{"compound": "GeSe2 (germanium diselenide)", "space_group": "I-42d", "system": "Bi_Ge, 1 of 16 replaced", "method": "r2SCAN", "lattice parameter along the a axis [Å]": 5.991, "lattice parameter c [Å]": 9.611, "avg. dopant–NN distance (4 neighbors) [Å]": 2.728, "change in cell volume per atom [%]": 1.925}
{"compound": "Ag3I2ClBr6", "space_group": "C2/m", "method": "PET-OMAD-S (machine-learned potential)", "aggregate shear-wave velocity VS [km s⁻¹]": 0.967, "Debye temperature ΘD from the average sound velocity [K]": 105.8}
{"compound": "Mg2C3 (magnesium sesquicarbide)", "space_group": "C2/m", "system": "Cd_Mg, 1 of 24 replaced", "method": "LDA", "remark": "doubtful: it includes the strain energy of another functional's geometry", "substitutional energy [eV]": 2.26}
{"compound": "SrO2 (strontium peroxide)", "space_group": "Immm", "system": "(100) surface plane, thickness t = 18.9 Å", "method": "PBEsol", "ionization potential (IP) [eV]": 3.28}
{"compound": "Al2Ag3Au8", "space_group": "Cmmm", "method": "r2SCAN", "enthalpy of formation [eV atom⁻¹]": -0.15}
{"compound": "Ni4Hf3As4", "space_group": "Fmm2", "system": "neutral V_Hf (site 1 of 2), periodic cell with 33 atoms", "method": "B1WC", "remark": "doubtful: a hybrid seldom loses a moment, so this one has probably kept a false state from its start", "calculated ε(lowest unoccupied) − ε(highest occupied) [eV]": 0.000, "net spin magnetisation per cell [μB]": 0.000, "maximum site-projected spin moment [μB]": 0.002}
{"compound": "GaInYLa", "space_group": "P4mm", "method": "r²SCAN+SOC", "atomic volume [Å3/atom]": 26.7}
{"compound": "GeSiO4", "space_group": "Cc", "method": "rigid-ion Morse (force field)", "atomic volume [Å3/atom]": 15.1}
{"compound": "TaRbSBr4", "space_group": "C2", "system": "neutral Br_S, periodic cell with 28 atoms", "method": "HSE06+D3(BJ)", "calculated largest energy gap near the Fermi level [eV]": 1.596, "calculated ε(lowest unoccupied) − ε(highest occupied) [eV]": 1.037, "net spin magnetisation per cell [μB]": 1, "maximum site-projected spin moment [μB]": 0.486}
{"compound": "HfWO4", "space_group": "P4/nmm", "system": "(100) surface, 3.5 Å film", "method": "r2SCAN", "⟨dNN⟩ [Å]": 1.978, "film thickness measured between the outermost atomic centers [Å]": 2.406, "smallest interatomic separation [Å]": 1.953}
{"compound": "MoTi2Sb", "space_group": "P4/mmm", "system": "Ag_Ti, 1 of 16 replaced", "method": "PBEsol", "DOS within ~0.4 eV of EF [states/eV per atom]": 0.707}
{"compound": "CrNb4N5", "space_group": "I4/m", "method": "PBEsol+DMFT", "highest long-lived on-site d-electron moment in the paramagnetic (PM) phase [μB]": 2.724, "largest unscreened (instantaneous) d-shell local moment [μB]": 2.962}